Relaxed structures from a DFT study of the etch step *TiCl2 + HF(g) → *TiCl2-F + H (on 1 O), where F is shared with Ti (HF splitting its H-F bond) on chlorinated rutile TiO2(110), with 2.6 terminal Cl and 2.6 bridging Cl per nm²

They can include metastable forms and reference structures, such as a clean host or a free molecule. Learned potentials proposed many of the starting structures, and made any amorphous part.

A slab (Cl6FH13O75Ti36), relaxed in r2SCAN+rVV10 with the first 54 atoms held:
131
Lattice="10.9719 0 0 3.3121 10.4601 0 0 0 25" pbc="T T F"
H 0.694 0.504 6
H 3.074 2.247 6
H 5.455 3.991 6
H 7.835 5.734 6
H 10.216 7.477 6
H 12.597 9.221 6
H 6.2 1.511 6.433
O 2.484 1.582 6.391
O 4.865 3.325 6.391
H 8.581 3.255 6.433
H 10.962 4.998 6.433
O 7.245 5.068 6.391
H 2.371 6.741 6.433
O 9.626 6.812 6.391
H 4.751 8.485 6.433
O 12.007 8.555 6.391
H 7.132 10.228 6.433
O 3.415 10.299 6.391
O 6.676 0.872 7.001
O 9.057 2.615 7.001
O 11.438 4.358 7.001
O 2.846 6.102 7.001
O 5.227 7.845 7.001
O 7.608 9.588 7.001
Ti 0 0 8.27
Ti 5.486 0 8.27
O 9.032 0.152 8.27
O 4.321 1.591 8.27
Ti 2.381 1.743 8.27
Ti 7.867 1.743 8.27
O 11.413 1.895 8.27
O 6.701 3.335 8.27
Ti 4.761 3.487 8.27
Ti 10.247 3.487 8.27
O 2.821 3.639 8.27
O 9.082 5.078 8.27
Ti 1.656 5.23 8.27
Ti 7.142 5.23 8.27
O 5.202 5.382 8.27
O 11.463 6.821 8.27
Ti 4.037 6.973 8.27
Ti 9.523 6.973 8.27
O 7.583 7.125 8.27
O 2.871 8.565 8.27
Ti 6.417 8.717 8.27
Ti 11.903 8.717 8.27
O 9.963 8.869 8.27
O 5.252 10.308 8.27
O 6.676 0.872 9.538
O 9.057 2.615 9.538
O 11.438 4.358 9.538
O 2.846 6.102 9.538
O 5.227 7.845 9.538
O 7.608 9.588 9.538
O 2.419 1.745 10.298
O 4.765 3.457 10.296
O 7.164 5.217 10.275
O 9.555 6.977 10.293
O 11.903 8.698 10.286
O 3.337 10.457 10.268
Ti 8.357 6.111 11.443
Ti 13.106 9.57 11.387
O 8.629 0.711 11.528
Ti 1.292 0.918 11.482
O 10.997 2.451 11.531
O 7.137 2.753 11.543
O 2.418 4.203 11.54
Ti 5.9 4.3 11.462
O 9.504 4.492 11.539
O 4.803 5.946 11.523
O 11.892 6.248 11.542
O 7.184 7.687 11.527
O 3.299 7.992 11.531
O 9.566 9.436 11.55
Ti 7.618 9.583 11.531
O 5.687 9.731 11.537
Ti 6.695 0.854 11.571
O 4.765 1.009 11.571
Ti 9.075 2.619 11.552
Ti 11.464 4.344 11.595
Ti 2.868 6.091 11.558
Ti 10.71 7.8 11.623
Ti 3.595 2.613 11.728
Ti 5.237 7.836 11.655
O 2.38 1.72 12.84
O 4.801 3.5 12.836
O 7.167 5.223 12.774
O 9.525 6.958 12.827
O 11.933 8.727 12.823
O 3.31 10.447 12.77
O 11.461 4.348 13.497
O 2.867 6.093 13.494
O 5.237 7.836 13.541
O 7.603 9.565 13.504
O 6.715 0.882 13.576
O 9.063 2.593 13.565
Ti 7.149 5.225 14.542
Ti 3.332 10.451 14.537
Ti 7.885 1.764 14.691
Ti 11.902 8.737 14.688
O 11.413 1.861 14.823
O 6.747 3.345 14.85
O 9.077 5.071 14.834
O 5.257 5.393 14.804
O 11.468 6.839 14.799
Ti 3.937 6.9 14.817
O 7.581 7.079 14.839
O 2.888 8.59 14.843
Ti 6.473 8.737 14.824
O 9.987 8.862 14.788
O 5.224 10.273 14.818
O 9.071 0.15 14.863
O 4.342 1.599 14.872
O 2.855 3.597 14.867
Ti 10.407 3.559 14.864
Ti 1.694 5.228 14.949
Ti 9.544 6.937 14.866
Ti 8.696 10.391 14.873
Ti 2.387 1.72 15.044
Ti 4.778 3.507 15.04
O 11.476 4.37 16.028
O 2.86 6.103 16.015
O 7.595 9.559 15.995
Cl 6.677 0.782 16.644
Cl 9.112 2.646 16.647
Cl 5.241 7.821 16.667
F 11.875 8.618 16.813
H 11.094 8.072 17.107
Cl 2.255 1.599 17.245
Cl 4.887 3.679 17.242
Cl 9.595 7.033 17.22

A slab (Cl6FH13O75Ti36), relaxed in r2SCAN+rVV10 with the first 54 atoms held:
131
Lattice="10.9719 0 0 3.3121 10.4601 0 0 0 25" pbc="T T F"
H 0.694 0.504 6
H 3.074 2.247 6
H 5.455 3.991 6
H 7.835 5.734 6
H 10.216 7.477 6
H 12.597 9.221 6
H 6.2 1.511 6.433
O 2.484 1.582 6.391
O 4.865 3.325 6.391
H 8.581 3.255 6.433
H 10.962 4.998 6.433
O 7.245 5.068 6.391
H 2.371 6.741 6.433
O 9.626 6.812 6.391
H 4.751 8.485 6.433
O 12.007 8.555 6.391
H 7.132 10.228 6.433
O 3.415 10.299 6.391
O 6.676 0.872 7.001
O 9.057 2.615 7.001
O 11.438 4.358 7.001
O 2.846 6.102 7.001
O 5.227 7.845 7.001
O 7.608 9.588 7.001
Ti 0 0 8.27
Ti 5.486 0 8.27
O 9.032 0.152 8.27
O 4.321 1.591 8.27
Ti 2.381 1.743 8.27
Ti 7.867 1.743 8.27
O 11.413 1.895 8.27
O 6.701 3.335 8.27
Ti 4.761 3.487 8.27
Ti 10.247 3.487 8.27
O 2.821 3.639 8.27
O 9.082 5.078 8.27
Ti 1.656 5.23 8.27
Ti 7.142 5.23 8.27
O 5.202 5.382 8.27
O 11.463 6.821 8.27
Ti 4.037 6.973 8.27
Ti 9.523 6.973 8.27
O 7.583 7.125 8.27
O 2.871 8.565 8.27
Ti 6.417 8.717 8.27
Ti 11.903 8.717 8.27
O 9.963 8.869 8.27
O 5.252 10.308 8.27
O 6.676 0.872 9.538
O 9.057 2.615 9.538
O 11.438 4.358 9.538
O 2.846 6.102 9.538
O 5.227 7.845 9.538
O 7.608 9.588 9.538
O 2.424 1.739 10.294
O 4.77 3.451 10.293
O 7.166 5.209 10.272
O 9.561 6.967 10.288
O 11.911 8.695 10.282
O 3.345 10.448 10.265
Ti 5.917 4.299 11.447
Ti 13.109 9.553 11.38
O 8.629 0.706 11.52
Ti 1.294 0.921 11.48
O 11.003 2.453 11.52
Ti 9.076 2.609 11.548
O 2.419 4.198 11.525
O 4.806 5.943 11.508
Ti 2.866 6.079 11.539
Ti 8.376 6.118 11.462
O 7.182 7.686 11.515
O 3.303 7.986 11.545
O 9.569 9.434 11.543
Ti 7.614 9.587 11.535
O 5.69 9.727 11.549
Ti 6.706 0.84 11.57
O 4.77 1.005 11.579
O 7.143 2.746 11.555
Ti 11.464 4.341 11.589
O 9.505 4.483 11.551
O 11.901 6.243 11.552
Ti 5.247 7.823 11.623
Ti 3.606 2.614 11.733
Ti 10.691 7.789 11.651
O 10.96 0.021 12.755
O 2.384 1.727 12.841
O 4.802 3.499 12.836
O 7.157 5.222 12.771
O 9.509 6.962 12.808
O 11.926 8.73 12.828
O 11.478 4.331 13.5
O 2.897 6.036 13.491
O 5.262 7.808 13.536
O 7.632 9.549 13.512
O 6.735 0.851 13.59
O 9.082 2.556 13.573
Ti 7.162 5.216 14.537
Ti 3.338 10.433 14.518
Ti 7.899 1.74 14.705
O 11.446 6.797 14.745
Ti 3.971 6.902 14.732
O 2.952 8.574 14.691
Ti 11.902 8.7 14.692
O 11.43 1.859 14.829
O 6.761 3.327 14.845
O 9.076 5.042 14.81
O 5.252 5.379 14.82
O 7.581 7.064 14.84
Ti 6.5 8.718 14.828
O 5.241 10.27 14.803
O 9.086 0.105 14.911
O 4.354 1.585 14.874
O 2.872 3.61 14.903
Ti 10.402 3.551 14.852
Ti 1.692 5.202 14.941
O 10.022 8.842 14.862
Ti 8.704 10.393 14.886
Ti 2.376 1.704 15.048
Ti 4.796 3.489 15.047
Ti 9.554 6.92 15.029
O 11.479 4.367 16.024
O 2.747 6.27 16.021
O 7.604 9.543 16.004
Cl 9.128 2.635 16.65
H 12.978 7.371 16.587
Cl 5.217 7.818 16.645
Cl 6.695 0.766 16.659
F 12.406 8.209 16.713
Cl 2.27 1.578 17.249
Cl 9.512 6.892 17.237
Cl 4.908 3.665 17.251

A slab (Cl6FH13O75Ti36), relaxed in r2SCAN+rVV10 with the first 54 atoms held:
131
Lattice="10.9719 0 0 3.3121 10.4601 0 0 0 25" pbc="T T F"
H 0.694 0.504 6
H 3.074 2.247 6
H 5.455 3.991 6
H 7.835 5.734 6
H 10.216 7.477 6
H 12.597 9.221 6
H 6.2 1.511 6.433
O 2.484 1.582 6.391
O 4.865 3.325 6.391
H 8.581 3.255 6.433
H 10.962 4.998 6.433
O 7.245 5.068 6.391
H 2.371 6.741 6.433
O 9.626 6.812 6.391
H 4.751 8.485 6.433
O 12.007 8.555 6.391
H 7.132 10.228 6.433
O 3.415 10.299 6.391
O 6.676 0.872 7.001
O 9.057 2.615 7.001
O 11.438 4.358 7.001
O 2.846 6.102 7.001
O 5.227 7.845 7.001
O 7.608 9.588 7.001
Ti 0 0 8.27
Ti 5.486 0 8.27
O 9.032 0.152 8.27
O 4.321 1.591 8.27
Ti 2.381 1.743 8.27
Ti 7.867 1.743 8.27
O 11.413 1.895 8.27
O 6.701 3.335 8.27
Ti 4.761 3.487 8.27
Ti 10.247 3.487 8.27
O 2.821 3.639 8.27
O 9.082 5.078 8.27
Ti 1.656 5.23 8.27
Ti 7.142 5.23 8.27
O 5.202 5.382 8.27
O 11.463 6.821 8.27
Ti 4.037 6.973 8.27
Ti 9.523 6.973 8.27
O 7.583 7.125 8.27
O 2.871 8.565 8.27
Ti 6.417 8.717 8.27
Ti 11.903 8.717 8.27
O 9.963 8.869 8.27
O 5.252 10.308 8.27
O 6.676 0.872 9.538
O 9.057 2.615 9.538
O 11.438 4.358 9.538
O 2.846 6.102 9.538
O 5.227 7.845 9.538
O 7.608 9.588 9.538
O 0.033 0.012 10.285
O 2.404 1.742 10.318
O 4.758 3.458 10.28
O 7.163 5.223 10.272
O 9.535 6.967 10.27
O 11.924 8.72 10.274
Ti 13.138 9.606 11.413
O 8.616 0.718 11.54
Ti 6.688 0.827 11.501
O 4.757 1.003 11.549
Ti 9.047 2.635 11.547
O 7.136 2.753 11.534
O 2.413 4.206 11.533
Ti 5.859 4.276 11.501
Ti 11.473 4.334 11.51
O 9.511 4.494 11.533
O 4.798 5.95 11.542
Ti 8.334 6.101 11.457
O 11.894 6.244 11.509
O 7.177 7.691 11.539
O 3.301 7.986 11.541
O 9.559 9.437 11.534
Ti 7.587 9.592 11.535
O 10.998 2.467 11.558
Ti 3.52 2.555 11.604
Ti 2.845 6.106 11.573
Ti 5.231 7.822 11.639
Ti 10.664 7.774 11.569
O 5.688 9.73 11.555
Ti 1.185 0.858 11.689
O 4.805 3.487 12.831
O 7.175 5.213 12.767
O 9.548 6.96 12.806
O 11.907 8.703 12.782
O 14.276 10.447 12.823
O 2.392 1.734 12.876
O 6.651 0.885 13.529
O 11.491 4.41 13.481
O 2.832 6.094 13.51
O 7.6 9.585 13.529
O 9.062 2.614 13.563
O 5.234 7.863 13.558
Ti 7.152 5.258 14.534
Ti 7.799 1.724 14.575
Ti 11.896 8.726 14.555
Ti 10.432 3.614 14.686
O 5.257 5.408 14.743
O 8.987 0.163 14.764
O 11.383 1.894 14.844
Ti 3.927 6.904 14.799
O 7.59 7.099 14.82
O 2.826 8.556 14.816
Ti 6.414 8.77 14.827
O 4.354 1.613 14.879
O 6.797 3.36 14.859
O 2.863 3.629 14.86
O 9.064 5.053 14.875
O 11.47 6.874 14.889
O 9.979 8.874 14.854
O 5.213 10.295 14.865
Ti 8.66 10.373 14.902
Ti 10.931 0.012 14.956
Ti 2.393 1.759 15.034
Ti 4.773 3.518 14.952
Ti 1.678 5.259 15.01
Ti 9.522 6.978 15.032
O 11.417 4.345 16
O 2.882 6.106 16.039
O 7.584 9.578 16.028
F 9.156 2.704 16.377
Cl 6.813 0.882 16.617
Cl 5.271 7.777 16.656
H 8.76 3.293 16.988
Cl 2.387 1.736 17.232
Cl 4.97 3.748 17.18
Cl 13.977 10.389 17.183
Cl 9.467 6.952 17.262
